compound	case	functional	remark	isotropic ¹⁷O hyperfine coupling [MHz]	principal ¹⁷O hyperfine value (smallest in size) [MHz]	principal ¹⁷O hyperfine value (middle in size) [MHz]	principal ¹⁷O hyperfine value (largest in size) [MHz]
amorphous Ga-Zn mixed oxide with a molar Ga-to-Zn ratio of 5:1	O atom (neighbours Ga at 1.81 Å (which has 3 O), Ga at 1.96 Å (4 O), Zn at 2.11 Å (6 O); 2.78 Å from the defect) at an O vacancy (charge +1; the missing O was bonded to 3 Ga; nearest metals Ga at 1.5 Å, Ga at 1.7 Å, Ga at 3.0 Å, Ga at 3.2 Å and Ga at 3.6 Å)	HSE06 on r2SCAN geometries	not checked against measurements; a learned potential made the glass; this form is never the stable one in HSE06	-37.8	-26.1	-26.8	-60.5
low-density non-crystalline InGaZnO4 (mass density 5.24 g/cm³)	O atom (neighbours Ga at 1.82 Å (which has 4 O), Zn at 1.99 Å (3 O), In at 2.11 Å (5 O); 3.1 Å from the defect) at an O vacancy with one H 2.5 Å away (charge 0; as H on metal; the missing O was bonded to 1 Ga and 2 Zn; the metals nearest to the vacant site are Ga at 1.7 Å, Zn at 1.8 Å, Zn at 2.2 Å, Ga at 3.5 Å and Zn at 3.6 Å)	r²SCAN	not checked against measurements; a learned potential made the glass; this form is never the stable one in HSE06	-48.3	-39.1	-39.1	-66.7
amorphous Ga-Zn mixed oxide with a molar Ga-to-Zn ratio of 1:5	O atom (neighbours Ga at 1.86 Å (which has 3 O), Ga at 1.90 Å (4 O), Zn at 2.07 Å (5 O), Zn at 2.46 Å (5 O); 2.83 Å from the defect) at an O vacancy holding one H (charge 0; as H on metal; the missing O was bonded to 1 Ga and 2 Zn; nearest metals Zn at 1.6 Å, Ga at 1.9 Å, Zn at 1.9 Å, Zn at 3.1 Å and Zn at 3.5 Å)	HSE06 on r2SCAN geometries	not checked against measurements; a learned potential made the glass; it may ionize in a larger cell; this form is never the stable one in HSE06	-66.1	-53.3	-53.5	-91.4
amorphous indium gallium zinc oxide with an atomic ratio of In:Ga:Zn = 2:3:1	O atom (neighbours Ga at 1.95 Å (which has 5 O), In at 2.17 Å (4 O), In at 2.26 Å (5 O), In at 2.34 Å (6 O); 2.74 Å from the defect) at an O vacancy holding one H (charge 0; as H on metal; the missing O was bonded to 2 In and 2 Ga; nearest metals Ga at 2.0 Å, In at 2.1 Å, Ga at 2.2 Å, In at 2.2 Å and Zn at 3.4 Å)	LAK on r2SCAN geometries	not checked against measurements; a learned potential made the glass; it may ionize in a larger cell; this form is never the stable one in HSE06	-64.3	-53.3	-53.6	-86.0